## a-HfO2 with an OH site density of 6.7 sites/nm², reaction O-[C3H9Si]* + HfCp2Cl2 → O-Hf(C5H5)2Cl* + [C3H9Si]Cl (HfCp2Cl2 = dichlorobis(cyclopentadienyl)hafnium) at a full inhibitor layer of (dimethylamino)trimethylsilane (bound by SiMe3(NMe2) + H* → SiC3H9* + C2H7N; 2.5 per nm²), 1.19 nm² cell, gas at 10 Pa
transition-state theory on HSE06-D3(BJ)//r2SCAN+rVV10 results
remark: not checked against measurements; a higher saddle may lie on the way; an unconfirmed saddle; one patch of a glass that a learned potential made; with estimated vibrations
log10 of the forward rate constant from the adsorbed state (s⁻¹) at 250 °C: -19.8

## hydroxylated m-ZrO2(-111) with 4.5 bridging OH/nm², reaction O-H* + Hf(MeCp)2Me(OMe) → O-Hf(MeCp)2(OMe)* + CH4 (Hf(MeCp)2Me(OMe) = methoxo(methyl)bis(methylcyclopentadienyl)hafnium), 1.33 nm² cell, gas at 10 Pa
transition-state theory on rev-vdW-DF2//r2SCAN+rVV10 results
remark: this method missed its lab check on sticking probabilities; includes a rearrangement of the surface; other bonds change too; with estimated vibrations
log10 of the forward rate constant from the adsorbed state (s⁻¹) at 250 °C: 8.7

## amorphous Al2O3 with 7.2 OH per nm², reaction MoCl5 → MoCl4* + Cl* at a full inhibitor layer of CF3C2H4SH (bound by CF3C2H4SH + OH* → C3H4SF3* + H2O; 2.7 per nm²), 1.11 nm² cell, gas at 10 Pa
transition-state theory on rev-vdW-DF2//r2SCAN+rVV10 results
remark: not checked against measurements; from a constrained structure, not a true saddle; one patch of a glass that a learned potential made; the slab has a lower form; with estimated vibrations
log10 of the forward rate constant from the adsorbed state (s⁻¹) at 400 °C: 1.4

## Si0.5Ge0.5(100)-(2×1), with one H on each dimer atom, reaction Ge2H6 → GeH3* + GeH3* (opening one of the surface's Si-Ge bonds), 1.22 nm² cell, gas at 10 Pa
transition-state theory on optB88-vdW//r2SCAN+rVV10 results
remark: r2SCAN+rVV10 missed its lab check on sticking probabilities; a lower path may exist; one random arrangement of the alloy; with estimated vibrations
log10 of the forward rate constant from the adsorbed state (s⁻¹) at 250 °C: -9.4

## a-SiO2 with an OH site density of 4.1 sites/nm², reaction Ru(dmbd)(CO)3 → Ru(dmbd)(CO)2* + CO (Ru(dmbd)(CO)3 = tricarbonyl(2,3-dimethylbutadiene)ruthenium) at a full inhibitor layer of (dimethylamino)trimethylsilane (bound by SiMe3(NMe2) + H* → SiC3H9* + C2H7N; 2.8 per nm²), less one molecule per cell,, 1.45 nm² cell, gas at 10 Pa
transition-state theory on HSE06-D3(BJ)//r2SCAN+rVV10 results
remark: not checked against measurements; from a constrained structure, not a true saddle; one patch of a glass that a learned potential made; the constraint may raise the top; the slab has a lower form; the true top may be higher; with estimated vibrations
log10 of the forward rate constant from the adsorbed state (s⁻¹) at 250 °C: -16.5

## amorphous Si3N4, surface groups: 4.3 NH2/nm² + 4.3 NH/nm², reaction Mo(CO)6 → MoC6O6(NH2)* (in which the surface's Si-N bond parts, with what it took from the surface in brackets) at a full inhibitor layer of butanoic acid (bound by nPrCOOH + NH2* → C4H7O2* + NH3; 4.3 per nm²), 1.16 nm² cell, gas at 10 Pa
transition-state theory on optB88-vdW//r2SCAN+rVV10 results
remark: not checked against measurements; an unconfirmed saddle; its edge-sharing tetrahedra may be unusually reactive; one patch of a glass that a learned potential made; the slab has a lower form; with estimated vibrations
log10 of the forward rate constant from the adsorbed state (s⁻¹) at 250 °C: -11.1

## W (110), bare, reaction [C2H3O2]* + Mo(NtBu)2(NMe2)2 → NMe2* + [C2H3O2]Mo(NtBu)2(NMe2)* (Mo(NtBu)2(NMe2)2 = bis(tert-butylimido)bis(dimethylamido)molybdenum) at a full inhibitor layer of acetic acid (bound by AcOH → C2H3O2* + ½ H2; 7.4 per nm²), less one molecule per cell,, 1.48 nm² cell, gas at 10 Pa
transition-state theory on optB88-vdW//r2SCAN+rVV10 results
remark: not checked against measurements; from a constrained structure, not a true saddle; with estimated vibrations
log10 of the forward rate constant from the adsorbed state (s⁻¹) at 250 °C: -37.9

## amorphous WO3, OH coverage 4.1 nm⁻² (native WOx model), reaction O-H* + MoCp2H2 → O-MoH(C5H5)2* + H2 (MoCp2H2 = bis(cyclopentadienyl)dihydridomolybdenum), 1.46 nm² cell, gas at 10 Pa
transition-state theory on rev-vdW-DF2//r2SCAN+rVV10 results
remark: this method missed its lab check on sticking probabilities; an upper limit; from a constrained structure, not a true saddle; its electronic state is in doubt; one patch of a glass that a learned potential made; with estimated vibrations
log10 of the forward rate constant from the adsorbed state (s⁻¹) at 250 °C: -10.7

## bare TiN(100), reaction Ru(dmbd)(CO)3 → Ru(CO)3* + dmbd* (Ru(dmbd)(CO)3 = tricarbonyl(2,3-dimethylbutadiene)ruthenium) at a full inhibitor layer of butanal (bound by butanal → C4H7O* + ½ H2; 5.6 per nm²), less one molecule per cell,, 1.78 nm² cell, gas at 10 Pa
transition-state theory on optB88-vdW//r2SCAN+rVV10 results
remark: not checked against measurements; from a constrained structure, not a true saddle; its electronic state is in doubt; the inhibitors move aside, over an unknown barrier; with estimated vibrations
log10 of the forward rate constant from the adsorbed state (s⁻¹) at 250 °C: -27.9

## Cu (111), bare, reaction [C6H13S]* + Ru(EtCp)2 → EtCp* + [C6H13S]Ru(EtCp) (Ru(EtCp)2 = bis(ethylcyclopentadienyl)ruthenium) at a full inhibitor layer of hexanethiol (bound by HexSH → C6H13S* + ½ H2; 6.1 per nm²), less one molecule per cell,, 1.48 nm² cell, gas at 10 Pa
transition-state theory on optB88-vdW//r2SCAN+rVV10 results
remark: not checked against measurements; a lower path may exist; an inhibitor lifts off the surface, over an unknown barrier; from a constrained structure, not a true saddle; with estimated vibrations
log10 of the forward rate constant from the adsorbed state (s⁻¹) at 250 °C: -46.1

## Cu2O(100) with 5.6×10¹⁴ cm⁻² bridging OH (copper native oxide model), reaction CoCp2 → C10H9Co* + H* (by C-H scission; CoCp2 = bis(cyclopentadienyl)cobalt), 1.43 nm² cell, gas at 10 Pa
transition-state theory on optB88-vdW//r2SCAN+rVV10 results
remark: r2SCAN+rVV10 missed its lab check on sticking probabilities; a higher saddle may lie on the way; with estimated vibrations
log10 of the forward rate constant from the adsorbed state (s⁻¹) at 250 °C: 0.4

## Co (0001), bare, reaction HfCl4 → HfCl3* + Cl* at a full inhibitor layer of acetylacetone (enol) (bound by Hacac → C5H7O2* + ½ H2; 2.7 per nm²), less one molecule per cell,, 1.47 nm² cell, gas at 10 Pa
transition-state theory on optB88-vdW//r2SCAN+rVV10 results
remark: not checked against measurements; from a constrained structure, not a true saddle; with estimated vibrations
log10 of the forward rate constant from the adsorbed state (s⁻¹) at 250 °C: 8.2

## Ru (0001), bare, reaction [C2H3N3]* + Ru(tmm)(CO)3 → [C2H3N3]Ru(tmm)(CO)2* + CO (Ru(tmm)(CO)3 = tricarbonyl(trimethylenemethane)ruthenium) at a full inhibitor layer of 1,2,4-triazole (bound by triazole → C2H3N3*; 3.8 per nm²), less one molecule per cell,, 1.57 nm² cell, gas at 10 Pa
transition-state theory on optB88-vdW//r2SCAN+rVV10 results
remark: not checked against measurements; from a constrained structure, not a true saddle; the rate leaves out the wait in a deeper state, so may be far too fast; the top may be a constrained point on the way into the layer; with estimated vibrations
log10 of the forward rate constant from the adsorbed state (s⁻¹) at 250 °C: 8.7

## a-TiO2 with an OH site density of 4.1 sites/nm², reaction SiMe3(NMe2) → SiMe3* + NMe2* (SiMe3(NMe2) = (dimethylamino)trimethylsilane), 1.46 nm² cell, gas at 10 Pa
transition-state theory on optB88-vdW//r2SCAN+rVV10 results
remark: r2SCAN+rVV10 missed its lab check on sticking probabilities; one patch of a glass that a learned potential made; with estimated vibrations
log10 of the forward rate constant from the adsorbed state (s⁻¹) at 250 °C: 3.2